{"compound": "Al₅Pt₂Ni₂Si₃", "space_group": "Fmm2", "method": "MACE-MPA-0 (machine-learned potential)", "cell volume per atom [A^3/atom]": 15.6}
{"compound": "TiTaCr", "space_group": "Imma", "method": "DFT (PBEsol)", "cell volume per atom [A^3/atom]": 14.9}
{"compound": "HfGe", "space_group": "Fm-3m", "method": "DFT (PBEsol)", "cell volume per atom [A^3/atom]": 19.4}
{"compound": "YGa2ScN4", "space_group": "Pmm2", "method": "hybrid DFT (HSE06)", "cell volume per atom [A^3/atom]": 13.7}
{"compound": "Mo₅Ta₃", "space_group": "Im-3m", "method": "r2SCAN+SOC", "cell volume per atom [A^3/atom]": 16.4}
{"compound": "Bi₂SnLa", "space_group": "C2/m", "method": "DFT (PBEsol)", "cell volume per atom [A^3/atom]": 28.9}
{"compound": "Ru₂CaAs₂", "space_group": "I4/mmm", "method": "DFT (r2SCAN)", "cell volume per atom [A^3/atom]": 18.1}
{"compound": "MgBa₂SO₆", "space_group": "Fm-3m", "method": "DFT (PBEsol)", "cell volume per atom [A^3/atom]": 11.9}
{"compound": "BiSnSrBaO₆", "space_group": "F-43m", "method": "OFR2", "cell volume per atom [A^3/atom]": 15.1}
{"compound": "Cu₂SiSe₄", "space_group": "I-42m", "method": "DFT (PBEsol)", "cell volume per atom [A^3/atom]": 21.1}
{"compound": "AlMo₂WN₄", "space_group": "P3m1", "method": "DFT (r2SCAN)", "cell volume per atom [A^3/atom]": 11.4}
{"compound": "Zr2Ta4Mo2SiGe3", "space_group": "C2", "method": "DFT (r2SCAN)", "cell volume per atom [A^3/atom]": 16.9}